Calculated properties

Cs2SeI6 in Fm-3m was studied in G0W0 with spin-orbit coupling, where its computed Eg equals 1.6 eV.
Y2GeI2 in R-3m was studied in HSE06+D3, where its computed Eg equals 0.5 eV.
Within HSE, Cu2UO2Cl4 in I4/m is found to have a computed Eg of 2.5 eV.
Na3Nb3O6(BO3)2 in P-62m was studied in HSE, where its computed Eg equals 3.4 eV.